Simulation summary

[DFT (r2SCAN)] Mg2TiIn3S8 (R-3m): density of states within about 0.4 eV of the Fermi level = 0.115 states/eV per atom, spin polarisation near the Fermi level = 90.85 %, largest spin moment on one atom = 0.821 μB
[r²SCAN-L] Au4Ag (I4/m): density of states within about 0.4 eV of the Fermi level = 0.268 states/eV per atom
[TM] ordered W0.5Mo0.5 (Fd-3m), (111)-oriented surface, 14.5 Å film: density of states within about 0.2 eV of the Fermi level = 0.490 states/eV per atom
[DFT (r2SCAN)] WRu2Si, film, in (110) orientation,, about 8 Å thick (on the ordered crystal's own axes), with Ni for the outermost Ru: work function = 4.45 eV
[HSE06+D3(BJ)] TaWReS6 (Cm): mean electron mass = 0.77 m_e
[DFT (r2SCAN)] UAgCu4 (F-43m), Hf at the U position (Hf_{U}), 1 in 4 (remark: not the ground state; doubtful: the cells may be in different spin or electronic states, so their differences needn't come from the stated change): substitution energy = -1.60 eV
[DFT (r2SCAN)] BaAuSn (P63/mmc): density of states within about 0.2 eV of the Fermi level = 0.926 states/eV per atom
[r²SCAN+D3(BJ)] ordered W0.2Mo0.8S2 (Cm), isolated sheet, 2 layers: mean distance to the nearest neighbour = 2.400 Å, height between the outermost atoms = 9.293 Å, mean spacing of the layers = 6.178 Å
[HISS] NbW (Fd-3m), (111)-oriented surface, 18.5 Å film: work function = 3.60 eV
[EAM (force field)] Ta3Mo5 (I4mm) (remark: without LO-TO splitting): top optical phonon = 258 cm-1
[DFT (r2SCAN)] Zn3AsBr2I (Pm): lattice constant a = 6.703 Å, lattice constant b = 4.157 Å, lattice constant c = 7.341 Å
[DFT (r2SCAN)] TaNb2VC2 (P3m1), (11-20)-oriented surface, 6.1 Å film: calculated band gap = 0.00 eV
[HSE12s] Pt2SnBi (P-6m2), (11-20)-oriented surface, 8.5 Å film (remark: doubtful: it includes the strain energy of another functional's geometry): surface energy = 0.89 J/m2
[SevenNet-l3i5+D3(BJ) (machine-learned potential)] Y2Zr2O7 (C2/m), F at the O position (F_{O}) (4-fold site), 1 in 21: substitution energy = 0.15 eV
[PBEsol+DMFT] CrMnAl2, film, in (110) orientation,, about 10 Å thick, with In for the outermost Al: largest lasting moment of a d shell in the paramagnet = 0.444 μB, largest instantaneous moment of a d shell = 2.077 μB, mass enhancement of the quasiparticles = 1.379
[DFT (r2SCAN)] VCu3O6 (Cmc21), (100)-oriented surface, 7.9 Å film: electron affinity = 6.68 eV